DFT results

Calculations on the aqueous oxidation of the Si-H bond of Si(AsH2)(SiH3)(OH)-H (a cluster model of silicon with arsenic) by H2O2 (3 additional explicit water molecules, 1 M etchant, single-step oxidation, alternative to the lowest pathway found) with LC-ωPBE-D3(BJ)/SMD//B3LYP-D4 (remark: this method missed its lab check) yield a Gibbs energy of activation at 25 °C taken as the largest increase from the reactants or any preceding minimum of 187.5 kJ/mol.
Calculations on Si–O bond cleavage in Si(OH)₃-OSi(OH)₃ (a cluster model of SiO₂) by H₃PO₄ in aqueous solution (extra explicit waters: 3, etchant: 1 M, mechanism: associative, path: alternative to the lowest found) with ωB97M-V/C-PCM//B3LYP-D4 (remark: this method missed its lab check) yield a Gibbs energy of activation at 25 °C taken as the largest increase from the reactants or any preceding minimum of 73.4 kJ/mol.
Calculations on the aqueous oxidation of the Ge-Ge bond of GeH3-GeH3 (a cluster model of germanium) by peracetic acid (3 further explicit waters, etchant at 1 mol/L, one-step oxidation) with LC-ωPBE-D3(BJ)/SMD//B3LYP-D4 (remark: this method missed its lab check; B3LYP-D4 and ωB97M-V disagree, so the saddle may be misplaced; ωB97M-V's barriers for Ge and SiGe are far above those from measured etch rates) yield a Gibbs energy of activation at 25 °C taken as the largest increase from the reactants or any preceding minimum of 183.8 kJ/mol and a per-bond log10 TST rate (rate in s⁻¹) for 1 M etchant at T = 25 °C of -19.4.
With ωB97M-V/C-PCM//B3LYP-D4, we obtain for the aqueous cleavage of the Si-Si bond of SiH3-SiH3 (a cluster model of silicon) by water (helped by F⁻) (extra explicit waters: 3, etchant: 1 M, mechanism: associative, path: alternative to the lowest found) (remark: this method missed its lab check) a Gibbs energy of activation at 25 °C taken as the largest increase from the reactants or any preceding minimum of 94.0 kJ/mol.
Calculations on the aqueous cleavage of the Si-O bond of Si(OSiH3)3-OH (a cluster model of SiO2) by HF with HCl (3 further explicit waters, etchant at 1 mol/L, its parts already together, an alternative to the lowest path found, associative path) with r2SCAN-D4/SMD//B3LYP-D4 (remark: this method missed its lab check) yield a Gibbs energy of activation at 25 °C taken as the largest increase from the reactants or any preceding minimum of 64.4 kJ/mol.
Calculations on Si–N bond cleavage in Si(OH)₃-NHCH₃ (a cluster model of SiCN) by OH⁻ in aqueous solution (extra explicit waters: 3, etchant: 1 M, mechanism: associative, path: alternative to the lowest found) with PBE0-D3(BJ)/SMD//B3LYP-D4 (remark: this method missed its lab check; ωB97M-V's Si-N barriers are far below those from measured etch rates) yield a Gibbs energy of activation at 25 °C taken as the largest increase from the reactants or any preceding minimum of 57.5 kJ/mol.
With LC-ωPBE-D3(BJ)/SMD//B3LYP-D4, we obtain for the aqueous cleavage of the Zn-O bond of Zn(OH)(H2O)2-OGa(OH)2(H2O) (a cluster model of an oxide of In, Ga, Zn or Sn, such as IGZO or ITO) by H2O2 (keeping its O-O bond) (3 further explicit waters, etchant at 1 mol/L, an alternative to the lowest path found, a path on which the metal first binds the new group) (remark: this method missed its lab check; the metal has fewer neighbors than in many solids, so may react far more easily than its film; the metal may hold too few waters; ωB97M-V's barriers on metals are below measured ones; forms with a further bridge, which can be much lower, were left out) a Gibbs energy of activation at 25 °C taken as the largest increase from the reactants or any preceding minimum of 20.1 kJ/mol.
Calculations on the aqueous cleavage of the P-O bond of PO(OH)2-OPO(OH)2 (a cluster model of phosphosilicate glass) by F⁻ (3 additional explicit H₂O, etchant at 1 mol L⁻¹, associative reaction path) with r2SCAN-D4/SMD//B3LYP-D4 (remark: this method missed its lab check) yield a Gibbs energy of activation at 25 °C taken as the largest increase from the reactants or any preceding minimum of 87.2 kJ/mol and a per-bond log10 TST rate (rate in s⁻¹) for 1 M etchant at T = 25 °C of -2.5.
Calculations on the oxidation of the Si–Ge bond in Si(GeH₃)(OH)₂-GeH₃ (a cluster model of SiGe) by aqueous H₂O₂ in the presence of NH₃ (stepwise oxidation mechanism, with 3 additional explicit waters, etchant as a preformed complex at 1 M) with ωB97M-V/SMD//B3LYP-D4 (remark: this method missed its lab check; ωB97M-V's barriers for Ge and SiGe are far above those from measured etch rates) yield a Gibbs energy of activation at 25 °C taken as the largest increase from the reactants or any preceding minimum of 42.7 kJ/mol and a log₁₀(k_TST/s⁻¹) per bond (25 °C, [preassociated etchant] = 1 M) of 5.3.
Calculations on the aqueous cleavage of the Si-N bond of Si(NHSiH3)2(NH2)-NH2 (a cluster model of silicon nitride) by water (helped by H2PO4⁻) (3 further explicit waters, etchant at 1 mol/L, associative path) with LC-ωPBE-D3(BJ)/SMD//B3LYP-D4 (remark: this method missed its lab check; ωB97M-V's Si-N barriers are far below those from measured etch rates) yield a Gibbs energy of activation at 25 °C taken as the largest increase from the reactants or any preceding minimum of 56.6 kJ/mol and a per-bond log10 TST rate (rate in s⁻¹) for 1 M etchant at T = 25 °C of 2.9.
Calculations on hydrolytic Si–N scission by the acid H₃O⁺(aq) in a Si(OH)₂F-NHSiH₃ cluster representing silicon nitride (3 additional explicit H₂O, etchant at 1 mol L⁻¹, associative reaction path) with ωB97M-V/SMD//B3LYP-D4 (remark: this method missed its lab check; ωB97M-V's Si-N barriers are far below those from measured etch rates) yield a Gibbs energy of activation at 25 °C taken as the largest increase from the reactants or any preceding minimum of 46.8 kJ/mol, a per-bond log10 TST rate (rate in s⁻¹) for 1 M etchant at T = 25 °C of 4.6 and a common logarithm of the per-bond second-order rate constant k_2 in L mol⁻¹ s⁻¹ (Eyring theory, 25 °C, infinite dilution) of 4.6.
With r2SCAN-D4/SMD//B3LYP-D4, we obtain for aqueous-phase Si-N cleavage by HF + H₃PO₄ in Si(NH₂)₃-NH₂ (SiN cluster model) (associative reaction path, 1 M etchant as a preformed complex, 3 added explicit waters) (remark: this method missed its lab check; ωB97M-V's Si-N barriers are far below those from measured etch rates) a Gibbs free energy barrier at 25 °C (largest rise from the reactants or any preceding minimum, including off-path minima) of 109.3 kJ/mol and a log₁₀(k_TST/s⁻¹) per bond (25 °C, [preassociated etchant] = 1 M) of -6.4.